Crystal; Space group; Method; Result
PaHCl2; P6_3/mmc, hexagonal; r2SCAN+rVV10; "local magnetic moment on Pa 1.16 μ_B; local magnetic moment on H 0.04 μ_B"
CsCdNpI6; C2, monoclinic; r2SCAN+U; local magnetic moment on Np 3.87 μ_B
Hf3MoMn8; P1, triclinic; r²SCAN; local magnetic moment on Mo -0.19 μ_B
CeAg3Br8; R-3m, rhombohedral; r2SCAN+rVV10; local magnetic moment on Ag 0.12 μ_B
Fr3Os2O8; R-3m, rhombohedral; r²SCAN; local magnetic moment on Os 0.49 μ_B
FeNi6Al3; P2_1/m, monoclinic; r²SCAN; local magnetic moment on Fe 3.09 μ_B
Sc2In3; P4/m, tetragonal; r²SCAN; local magnetic moment on Sc 0.11 μ_B
Tl2Zn3TcF12; R-3m, rhombohedral; r²SCAN; local magnetic moment on Tc 1.73 μ_B
Y3AuN; Pm-3m; r²SCAN; "local magnetic moment on Y 0.07 μ_B; local magnetic moment on Au 0.10 μ_B"
Rb3NbF7; Cm, monoclinic; r²SCAN; local magnetic moment on Nb 0.52 μ_B
CeScSi-type GdTiGe; -; r²SCAN; "local magnetic moment on Gd 7.31 μ_B; local magnetic moment on Ti 0.97 μ_B; local magnetic moment on Ge -0.13 μ_B"
Sc2NpPuO8; Cmmm, orthorhombic; r²SCAN; "local magnetic moment on Np 1.11 μ_B; local magnetic moment on Pu 3.43 μ_B"
Na2CdInO4; P2/m, monoclinic; r²SCAN; local magnetic moment on Cd 0.11 μ_B
CoRh2TiO6; R3, rhombohedral; r2SCAN+U; local magnetic moment on Co 2.54 μ_B
Mn3SnO8; P63mc; r2SCAN+U; local magnetic moment on Mn 2.66 μ_B
NiPtNbO6; P4_2nm, tetragonal; r2SCAN+U; "local magnetic moment on Ni 1.73 μ_B; local magnetic moment on Pt 0.27 μ_B"